First-principles data

a-HfO2 (6.7 F/nm²), N atom (bonded to N) of intact adsorbed N2O, coverage 0.84 per nm²
functional: r2SCAN on r2SCAN+rVV10 geometries
remark: one small patch, and a learned potential made the glass; the surface is metastable, as it has a lower form
ground-state Bader charge of N: 0.53 e